Q: What does B2GP-PLYP-D3(BJ)//ωB97X-D3(BJ) give for the gas-phase dissociative ionization e⁻ + InH(OtBu) → In(OtBu) + H⁺ + 2 e⁻ (remark: not checked against measurements)?
A: The thermodynamic threshold energy at 0 K is 14.32 eV.

Task: estimate the PBE0-D3(BJ)//ωB97X-D3(BJ) result for dissociative electron capture by gaseous IrCl(CO)2 to form the IrCl(CO)⁻ anion and neutral CO (remark: not checked against measurements).
Answer: thermodynamic threshold energy at 0 K -0.48 eV

Q: What does B2GP-PLYP-D3(BJ)//ωB97X-D3(BJ) give for the gas-phase dissociative ionization e⁻ + Pd(allyl)(OH) → Pd(allyl) + OH⁺ + 2 e⁻ (remark: not checked against measurements)?
A: The thermodynamic threshold energy at 0 K is 16.44 eV.

Task: estimate the r²SCAN-D4//ωB97X-D3(BJ) result for the gas-phase dissociative electron attachment e⁻ + MgEt2 → MgEt⁻ + C2H5 (remark: not checked against measurements).
Answer: thermodynamic threshold energy at 0 K 1.28 eV

Task: estimate the PBE0-D3(BJ)//ωB97X-D3(BJ) result for the gas-phase dissociative ionization e⁻ + Si(nBu)F3 → Si(nBu)F2⁺ + F + 2 e⁻ (remark: not checked against measurements).
Answer: thermodynamic threshold energy at 0 K 13.75 eV

Task: estimate the B2GP-PLYP-D3(BJ)//ωB97X-D3(BJ) result for the gas-phase EI fragmentation BF2(NH3) + e⁻ → [BF(NH3)]⁺ + F + 2e⁻ (remark: not checked against measurements).
Answer: thermodynamic threshold energy at 0 K 12.60 eV

Task: estimate the r²SCAN-D4//ωB97X-D3(BJ) result for the gas-phase dissociative ionization e⁻ + TaF5(NHMe2) → TaF5⁺ + HNMe2 + 2 e⁻ (remark: not checked against measurements).
Answer: thermodynamic threshold energy at 0 K 14.80 eV

Task: estimate the PBE0-D3(BJ)//ωB97X-D3(BJ) result for the gas-phase dissociative ionization e⁻ + SnMeEt → SnMe⁺ + C2H5 + 2 e⁻ (remark: not checked against measurements).
Answer: thermodynamic threshold energy at 0 K 8.86 eV

Task: estimate the B2GP-PLYP-D3(BJ)//ωB97X-D3(BJ) result for the gas-phase ion-pair formation e⁻ + AuMe3(PMe3) → AuMe2(PMe3)⁺ + CH3⁻ + e⁻ (remark: not checked against measurements).
Answer: thermodynamic threshold energy at 0 K 8.23 eV

Task: estimate the r²SCAN-D4//ωB97X-D3(BJ) result for dissociative electron attachment to gas-phase MoFCl3 yielding MoCl3⁻ + F (remark: not checked against measurements).
Answer: thermodynamic threshold energy at 0 K 2.56 eV

Q: What does PBE0-D3(BJ)//ωB97X-D3(BJ) give for the gas-phase dissociative electron attachment e⁻ + In(OMe) → In + OCH3⁻ (remark: not checked against measurements)?
A: The thermodynamic threshold energy at 0 K is 1.86 eV.

Q: What does PBE0-D3(BJ)//ωB97X-D3(BJ) give for the gas-phase dissociative ionization e⁻ + SnMe3(GeH3) → SnMe3 + GeH3⁺ + 2 e⁻ (remark: not checked against measurements)?
A: The thermodynamic threshold energy at 0 K is 10.78 eV.

Q: What does ωB97M-V//ωB97X-D3(BJ) give for the gas-phase DEA channel GeCl2(thf) + e⁻ → Cl⁻ + GeCl(thf) (thf: tetrahydrofuran) (remark: not checked against measurements)?
A: The thermodynamic threshold energy at 0 K is 0.59 eV.

Q: What does B2GP-PLYP-D3(BJ)//ωB97X-D3(BJ) give for the gas-phase dissociative ionization e⁻ + ZrCl2(NEt2) → ZrCl(NEt2)⁺ (rearranged) + Cl + 2 e⁻ (remark: not checked against measurements)?
A: The thermodynamic threshold energy at 0 K is 11.15 eV.

Q: What does CCSD(T)//ωB97X-D3(BJ) give for the electron-impact fragmentation of HNO3 gas into the cation HONO⁺ and the atomic anion O⁻ (parent molecule: nitric acid) (remark: not checked against measurements)?
A: The thermodynamic threshold energy at 0 K is 12.54 eV.

Task: estimate the CCSD(T)//ωB97X-D3(BJ) result for dissociative electron attachment to gas-phase FeI2(CO) yielding FeI(CO)⁻ + I (remark: not checked against measurements).
Answer: thermodynamic threshold energy at 0 K 0.51 eV

Task: estimate the B2GP-PLYP-D3(BJ)//ωB97X-D3(BJ) result for the gas-phase dissociative ionization e⁻ + BMe3(OH2) → BMe2(OH2)⁺ + CH3 + 2 e⁻ (remark: not checked against measurements).
Answer: thermodynamic threshold energy at 0 K 8.74 eV

Task: estimate the CCSD(T)//ωB97X-D3(BJ) result for dissociative electron attachment to gas-phase SeO2Br yielding SeOBr⁻ + O (remark: not checked against measurements; a ground state's spin is unsure).
Answer: thermodynamic threshold energy at 0 K 0.26 eV

Task: estimate the PBE0-D3(BJ)//ωB97X-D3(BJ) result for the polar dissociation of an isolated SiH2(C2H4) molecule to SiH2⁻ and C2H4⁺ by electron impact (remark: not checked against measurements).
Answer: thermodynamic threshold energy at 0 K 11.13 eV

Q: What does ωB97M-V//ωB97X-D3(BJ) give for the gas-phase dissociative ionization e⁻ + WCl5(NHMe2) → WCl5⁺ + HNMe2 + 2 e⁻ (remark: not checked against measurements; far from the other functionals)?
A: The thermodynamic threshold energy at 0 K is 10.19 eV.

Q: What does B2GP-PLYP-D3(BJ)//ωB97X-D3(BJ) give for the gas-phase dissociative ionization e⁻ + MoMeF4 → MoMeF3 + F⁺ + 2 e⁻ (remark: not checked against measurements)?
A: The thermodynamic threshold energy at 0 K is 21.47 eV.

Q: What does CCSD(T)//ωB97X-D3(BJ) give for the gas-phase dissociative electron attachment e⁻ + AlH2(iPr) → AlH(iPr) + H⁻ (remark: not checked against measurements)?
A: The thermodynamic threshold energy at 0 K is 2.86 eV.

Q: What does CCSD(T)//ωB97X-D3(BJ) give for the gas-phase DEA pathway from GaCl3(CO) to Cl plus a GaCl2(CO)⁻ ion consisting of weakly bound subunits (remark: not checked against measurements)?
A: The thermodynamic threshold energy at 0 K is 1.26 eV.

Task: estimate the PBE0-D3(BJ)//ωB97X-D3(BJ) result for the AlBr + O⁻ channel of DEA to gaseous AlOBr (remark: not checked against measurements).
Answer: thermodynamic threshold energy at 0 K 2.81 eV

Q: What does CCSD(T)//ωB97X-D3(BJ) give for the gas-phase ion-pair formation e⁻ + Rh(OMe)3 → Rh(OMe)2⁻ (rearranged) + OCH3⁺ (rearranged) + e⁻ (remark: not checked against measurements)?
A: The thermodynamic threshold energy at 0 K is 7.80 eV.

Task: estimate the PBE0-D3(BJ)//ωB97X-D3(BJ) result for the gas-phase dissociative ionization e⁻ + PH2(NHMe) → PH(NHMe)⁺ + H + 2 e⁻ (remark: not checked against measurements).
Answer: thermodynamic threshold energy at 0 K 10.14 eV

Q: What does B2GP-PLYP-D3(BJ)//ωB97X-D3(BJ) give for the gas-phase ion-pair formation e⁻ + Cu(acac)(OH2) → Cu(OH2)⁺ + acac⁻ + e⁻ (acac: acetylacetonato) (remark: not checked against measurements)?
A: The thermodynamic threshold energy at 0 K is 7.45 eV.

Task: estimate the B2GP-PLYP-D3(BJ)//ωB97X-D3(BJ) result for dissociative electron capture by gaseous LaBr2(NH2) to form the LaBr2⁻ anion and neutral NH2 (remark: not checked against measurements).
Answer: thermodynamic threshold energy at 0 K 2.75 eV

Task: estimate the PBE0-D3(BJ)//ωB97X-D3(BJ) result for the gas-phase dissociative ionization e⁻ + AuMe(C2H4) → Au(C2H4)⁺ + CH3 + 2 e⁻ (remark: not checked against measurements).
Answer: thermodynamic threshold energy at 0 K 10.02 eV

Q: What does ωB97M-V//ωB97X-D3(BJ) give for the electron-impact fragmentation of SnClI3 gas into the cation SnI3⁺ and the atomic anion Cl⁻ (remark: not checked against measurements)?
A: The thermodynamic threshold energy at 0 K is 7.57 eV.

Task: estimate the CCSD(T)//ωB97X-D3(BJ) result for the gas-phase dissociative electron attachment e⁻ + SnMe2(OMe) → SnMe(OMe) + CH3⁻ (remark: not checked against measurements).
Answer: thermodynamic threshold energy at 0 K 1.15 eV

Task: estimate the PBE0-D3(BJ)//ωB97X-D3(BJ) result for the gas-phase dissociative ionization e⁻ + SiCl2(NEtMe) → SiCl2 + NEtMe⁺ (rearranged) + 2 e⁻ (remark: not checked against measurements).
Answer: thermodynamic threshold energy at 0 K 7.58 eV